r²SCAN gives ZrPd6Zn (P4/mmm) a CIELAB lightness of 82, an a* of -2, a b* (CIELAB color) of -4 and a CIELAB chroma of 4.
r2SCAN+rVV10 predicts that La5AsTe4 (I4/mmm) has a CIELAB lightness of 51, an a* of -2, a b* (CIELAB color) of -3 and a CIELAB chroma of 3.
r²SCAN gives Cu3Au-type Ir<sub>3</sub>Ta a CIELAB lightness of 80, an a* of -2, a b* (CIELAB color) of -2 and a CIELAB chroma of 2.
r2SCAN+rVV10 predicts that ScHfTe4 (P2/m) has a CIELAB lightness of 71, an a* of -6, a b* (CIELAB color) of 15 and a CIELAB chroma of 16.
r2SCAN+rVV10 gives monoclinic mercury gallium iodide (Hg<sub>3</sub>Ga<sub>2</sub>I<sub>2</sub>) (P2/m) a CIELAB lightness of 66, an a* of 7, a b* (CIELAB color) of 4 and a CIELAB chroma of 8.
r²SCAN predicts that orthorhombic palladium tin sulfide (Pd<sub>8</sub>Sn<sub>2</sub>S) (Immm) has a CIELAB lightness of 80, an a* of 0.00, a b* (CIELAB color) of 6 and a CIELAB chroma of 6.
r²SCAN gives trigonal Ta-Mo compound Ta<sub>5</sub>Mo<sub>4</sub> (P-3m1) a CIELAB lightness of 79, an a* of 0.00, a b* (CIELAB color) of 1 and a CIELAB chroma of 1.
r²SCAN gives Ca5Ni3 (I4/mcm) a CIELAB lightness of 79, an a* of 1, a b* (CIELAB color) of 1 and a CIELAB chroma of 2.